ordered MoSe0.5S1.5, freestanding sheet by DFT (PBE) → electron affinity χ 4.1 eV
Zn2NCl, freestanding sheet by PW91 (remark: doubtful) → electron affinity χ 3.5 eV
lithium aluminium chloride, freestanding sheet, in the unit cell of LiGaCl4 by DFT (PBEsol) → electron affinity χ 3.3 eV
platinum disulphide, freestanding sheet by LAK → electron affinity χ 4.6 eV
BiInSb4Te9, freestanding sheet, in-plane strain: -0.8%, biaxial by DFT (PBE) (remark: doubtful) → electron affinity χ 4.3 eV
AgBP2S6, sheet by PBE0@PBE → electron affinity χ 3.8 eV
chromium phosphorus tetrasulfide, freestanding sheet, in-plane strain: -1%, biaxial by DFT (PBEsol) → electron affinity χ 5.0 eV
ordered W0.25Mo0.75S0.25Se1.75, freestanding sheet, in-plane strain: +1%, biaxial by LAK (remark: doubtful) → electron affinity χ 4.3 eV
gallium monotelluride, freestanding sheet, in-plane strain: -2.4%, biaxial by DFT (PBEsol) → electron affinity χ 3.7 eV
WSeTe, sheet by DFT (PBE) (remark: doubtful) → electron affinity χ 3.9 eV
molybdenum(IV) telluride, freestanding sheet, in-plane strain: +3%, biaxial by PW91 → electron affinity χ 4.2 eV
GaS, sheet, -1.2% biaxial strain in its plane by DFT (PBE) → electron affinity χ 3.7 eV